First-principles data

Compound & Symmetry & System & Theory & Remark & Result \\
\hline
W(CH₃)₆/H₂O process for W, W(CH₃)₆(g) + 6 H₂O(g) → W(s) + 6 CO(g) + 15 H₂(g) & - & - & ωB97M-V with measured sublimation enthalpies & this method missed its lab check & reaction enthalpy ΔH at T = 298 K 5.73 eV \\
InGaZnO4 & P2/m & Al on Ga's site next to a vacancy of Zn, with its cations ordered, net spin 1 μB at charge +1 and 0 μB at charge 0 & DD-r²SCAN & one charge is never the lowest (negative U); such values missed their lab check & Franck–Condon shift dFC in charge state +1, from the geometry of charge state 0 1.44 eV; Huang–Rhys factor on the q = +1 potential energy surface, starting from the q = 0 structure 41; ħω_eff, charge state q = +1, along the +1/0 configuration coordinate 31 meV; Franck–Condon shift dFC in charge state 0, from the geometry of charge state +1 1.66 eV; Huang–Rhys factor on the q = 0 potential energy surface, starting from the q = +1 structure 45; ħω_eff, charge state q = 0, along the +1/0 configuration coordinate 34 meV \\
dissociation of adsorbed SiH(CH₃)₃ into adsorbed Si(CH₃)₃ and H on Cl-precovered Ru(0001) (5.9 Cl atoms per nm²) & - & supercell area of 1.02 nm² & optB88-vdW//rev-vdW-DF2 & the same calculation in rev-vdW-DF2 missed its lab check on clean surfaces' barriers; the clean surface's value is doubtful; it binds differently on the clean surface & change in transition-state energy from the clean surface, with both energies relative to the gas -0.14 eV \\
polar orthorhombic (Pca21) ZrO2 with La on 6.25% of the cation sites and Ta on 6.25% of the cation sites & - & (001) film at -2% biaxial strain, one quasi-random Zr28La2Ta2O64 cell, uniform polarization reversal through the tetragonal structure & r²SCAN+rVV10 & not checked against measurements & energy barrier for polarization reversal 29.5 meV per formula unit; reaction energy of polarization switching, E_final − E_initial, without dopant rearrangement -7.1 meV per formula unit; spontaneous polarization Ps (half the switched charge along c) 57.2 μC/cm2 \\
beta-gallium sesquioxide & - & rhodium substituting for gallium (RhGa), octahedral Ga site, neutral charge state, directionally averaged & HSE06 (partly with r²SCAN force constants) + T-matrix and Boltzmann transport & the same calculation in r2SCAN missed its lab check & critical defect density nc for a 10% loss of lattice thermal conductivity (LTC) at 300 K 4e+20 cm⁻³ \\
hydroxylated m-ZrO₂(1̄11) slab with 4.5 bridge-bonded OH per nm² of surface & - & Co atom (bonded to 5 C and Co; one of 2 alike) of intact adsorbed dicobalt hexacarbonyl tert-butylacetylene, adsorbed at a surface density of 0.75 × 10¹⁴ per cm² & r²SCAN ΔSCF on r²SCAN+rVV10 geometries & not checked against measurements; at best metastable, as a reacted form is lower; less sure, as electrons probably drifted into a level that the hole pulls down; less sure for a transition metal in a compound & core-level Co 2p3/2 binding-energy shift (relative to Co bonded to 5 C and Co in gaseous CCTBA) -0.65 eV; final-state (screening) part of the Co 2p3/2 shift (relative to Co bonded to 5 C and Co in gaseous CCTBA) -0.80 eV \\
2H-aluminium nitride & - & defect pair of germanium substituting for aluminum and zinc substituting for aluminum (GeAl–ZnAl), charge +1, spin 1/2, about C1 symmetry, nucleus: Zn with 4 N at 1.95 to 2.22 Å, part of the defect, 2.22 Å from the atom with the most spin & r²SCAN on HSE06 geometries & the isotropic part lacks core polarization & isotropic part of the zinc-67 hyperfine coupling -43.7 MHz; ⁶⁷Zn anisotropic hyperfine constant b (A∥ = a + 2b) 8.89 MHz \\
gaseous SbOBr3 & - & name: tribromooxoantimony & binary-encounter-Bethe (BEB) theory on Hartree-Fock orbitals with an ωB97M-V threshold & not checked against measurements & electron-impact TICS at 12 eV 0.376 Å²; electron-impact TICS at 15 eV 2.32 Å² \\
hexagonal La2O3 & P-3m1 & interstitial Ta & G0W0@r²SCAN + r²SCAN relaxation energies & a lower state may be missing; spin-orbit coupling matters here, and is left out; less sure for a partly filled d or f shell; r2SCAN misplaces the host's 4f levels; the host's gap may be too narrow; not converged with the cell's size; not checked against measurements & ε(0/−1) − Ev 4.73 eV \\
wurtzite gallium mononitride & - & defect pair of silicon substituting for gallium and a vacant gallium site (SiGa–VGa), charge 0, C1 symmetry, local vibrational mode: the 2nd highest of 7, mostly of atoms other than the defect's Si & HSE06 at r²SCAN's lattice & the ground state's spin is unsure; may lie within the host's longitudinal optical band & mode frequency (harmonic) 767 cm⁻¹ \\
α-cristobalite SiO2(101) with 2.4 OSiMe3 and 2.4 OH per nm² & - & Cl atom (bonded to Nb; Cl-Nb 2.27 Å) of intact adsorbed NbCl5, coverage 0.61 per nm² & HSE06 ΔSCF on r²SCAN+rVV10 geometries & its lab check passed, but had no case like this; one of several forms of this termination & Cl 2p3/2 BE (vs. E_vac of the adsorbate-free surface, one-point calibration to experiment) 204.64 eV \\
amorphous ternary oxide containing indium and gallium in a mole ratio of 3 to 1 & - & In atom (bonded to 5 O; to 6 O without the defect; 2.29 Å from the defect) at an O vacancy (charge +2; the missing O was bonded to 3 In; nearest metals In at 2.2 Å, In at 2.3 Å, In at 2.4 Å, Ga at 3.6 Å and Ga at 3.8 Å) & LAK on r²SCAN geometries & such values missed their lab check, which had only other elements; a learned potential made the glass; includes a lasting rearrangement of the glass & C_Q(¹¹⁵In) 166 MHz \\
zinc blende gallium monoarsenide & F4̄3m, #216 & defect pair of arsenic on the gallium site and beryllium substituting for gallium (AsGa–BeGa), charge 0, spin 1/2, about Cs symmetry, nucleus: As with 4 As at 2.52 to 2.58 Å, part of the defect, 2.58 Å from the atom with the most spin & HSE06 hybrid DFT & the isotropic part lacks core polarization; in a test radical the isotropic part was over 25% off the all-electron value & ⁷⁵As principal hyperfine coupling constant of smallest magnitude 2813 MHz; arsenic-75 hyperfine tensor eigenvalue with the middle absolute value 2821 MHz; ⁷⁵As principal hyperfine coupling constant of largest magnitude 2828 MHz \\
HfZrO₄ (hafnium zirconate) & Pc, #7 & defect pair of lanthanum substituting for zirconium and interstitial hydrogen (La_Zr–Hᵢ), polar orthorhombic phase, Hf and Zr in alternate (001) planes, charge +1, spin 1/2, about C1 symmetry, nucleus: O with 1 O at 2.07 Å, 2 Hf at 2.19 to 2.34 Å and 2 Zr at 2.22 to 2.26 Å, 2.07 Å from the atom with the most spin & r²SCAN on HSE06 geometries & a lower, rearranged state exists & ¹⁷O quadrupolar coupling constant CQ -6.04 MHz; Voronoi atomic spin population ρ 0.387 electrons \\
hydroxylated monoclinic HfO2(-111), with 2.3 terminal OH and 2.3 bridging OH per nm² & - & reaction O-H* + SiMeCl3 → O-SiMeCl2* + HCl (first ligand exchange), 1.31 nm² cell & HSE06-D3(BJ)//r²SCAN+rVV10 & r2SCAN+rVV10 missed its lab check on barriers; a lower path may exist & activation barrier from the start of the path 0.62 eV; transition-state energy relative to the separated reactants -0.34 eV; backward barrier from an intermediate 1.53 eV; effective activation barrier E_eff (maximum height of any state above any preceding state, desorption included) 0.79 eV \\
HF₂⁻-induced splitting of Si(OSiH₃)F₂-OSiH₃ (SiO₂ model cluster) at its Si–O bond under aqueous conditions & - & plus 4 explicit H2O, etchant conc. 1 M, proceeding associatively & ωB97M-V/SMD//B3LYP-D4 & this method missed its lab check; rough, as its top isn't a saddle & gas-phase ΔEel part of the activation Gibbs energy at 25 °C -65.7 kJ mol⁻¹; implicit solvation term in ΔG‡ (25 °C) 24.7 kJ mol⁻¹; ZPE contribution to ΔG‡ at 25 °C 10.4 kJ mol⁻¹; thermal enthalpy term ΔH‡_therm of the Gibbs energy of activation at 25 °C -0.1 kJ mol⁻¹; −TΔS‡ at 25 °C 57.2 kJ mol⁻¹ \\
SiC & F-43m & B on C's site at the Si core of the Lomer edge dislocation, Burgers vector 1/2⟨110⟩, line along ⟨110⟩, glide plane (001), core structure: 5/7 ring, one defect per 12.3 Å of line & r2SCAN meta-GGA & not checked against measurements; the crystal between the cell's cores is strongly sheared & ε(0/-1) − E_VBM,bulk at the core 0.75 eV; (+1/0) transition level above the bulk valence band maximum for the defect in bulk material 0.03 eV; (0/-1) transition level above the bulk valence band maximum for the defect in bulk material 0.42 eV \\
Sn on Ga's site near the interface of amorphous HfO2 on amorphous InGaZnO4 & - & 2.4 Å into the amorphous InGaZnO4 from interface 2 & r2SCAN meta-GGA & one site in one model; shallow levels aren't counted & charge state stable throughout the band gap of amorphous InGaZnO₄ 1 e \\
Ni(CH2CHCH2)Cp adsorbed on Ni-terminated δ-Ni2Si(100) (axes b < a < c) precovered with 2.9 N(CH3)2 per nm² & - & supercell area of 1.05 nm² & optB88-vdW//rev-vdW-DF2 & the same calculation in rev-vdW-DF2 missed its lab check on clean surfaces; it binds differently on the clean surface & adsorption energy difference from the bare surface (positive if weaker) 1.90 eV \\
CuAl₂ (copper dialuminide) & I4/mcm, #140 & suspended (101)-oriented film, 1.12 nm in thickness,, 18 atomic planes, both sides ending in Al 0.34 Å above the adjacent Cu plane as cut, ordered N overlayer adsorbed on the upper side at 4.3 atoms nm⁻², current in the [010] direction at 300 K & r2SCAN meta-GGA & not checked against measurements; partly reconstructed from the ideal cut; for the clean film: partly reconstructed from the ideal cut & ballistic conductance normalised by that of the bare film for the same transport direction 0.736 \\
bare (0001)-oriented α-Al₂O₃ surface & - & etch step Br2(g) → Br (on 1 Al) + Br (on 1 O), with the surface's O-Al formed (Br2 breaking its Br-Br bond), cell area 1.37 nm² & r²SCAN+rVV10 & - & pre-reaction highest occupied energy level of the slab with respect to vacuum -6.70 eV; E_LUMO (slab, before reaction, vs. vacuum) -1.34 eV; μ⊥(products adsorbed) − μ⊥(initial surface) per cell, positive toward the vacuum -0.68 e Å \\
gas-phase dissociation TeMePh → TePh + CH3 & - & - & r²SCAN-D4//ωB97X-D3(BJ) & not checked against measurements & BDE at 0 K 1.97 eV \\
shorted metal/Zn₀.₆₇Mg₀.₃₃O/metal structure ((0001)-oriented wurtzite film, Ti(0001) electrodes) & - & 8-cation-layer film, minority cations ordered in zigzag chains, hcp-Ti electrodes strained to the film lattice, monodomain & r²SCAN+rVV10 & not checked against measurements; an electrode reconstructed; an interface reacted; a band edge is near the Fermi level in r2SCAN+rVV10, so carriers may spill into the film & Pz(mid-film structure) − Pz(layered hexagonal) at zero field 83.5 μC/cm2; D at the film center 84.0 μC/cm2 \\
bare Mo(110) slab & - & surface Mo atom (bonded to 10 Mo, and to O of the adsorbate; 0.1 Å above the adsorbate-free surface's top heavy atom) beside intact adsorbed SiMe3(OH), adsorbed at a surface density of 0.89 × 10¹⁴ per cm² & r²SCAN+rVV10 & - & shortest Mo-Mo bond distance 2.73 Å; d_max(Mo–Mo) 3.18 Å; molybdenum–oxygen bond distance to the adsorbate 2.23 Å \\